Calculated properties

- sample 4 of the contact of amorphous Ti₀.₃₃(Si,Ge)0.67 on Si₀.₅Ge₀.₅ with Ge replaced by Se at plane 5, site 4 (3 Ge and 1 Si neighbours): a tunnelling model on r2SCAN (VASP, relaxed) log10 of the contact resistivity in Ω cm² -9.36